Calculated properties

- gaseous GeEtCl3, name: trichloro(ethyl)germane: binary-encounter-Bethe (BEB) theory on G0W0 levels//ωB97X-D3(BJ) (remark: not checked against measurements) total electron-impact ionization cross section at 12 eV 0.114 Å², total electron-impact ionization cross section at 15 eV 2.24 Å², total electron-impact ionization cross section at 20 eV 6.86 Å², total electron-impact ionization cross section at 30 eV 13.2 Å², total electron-impact ionization cross section at 50 eV 18.2 Å², total electron-impact ionization cross section at 70 eV 18.9 Å²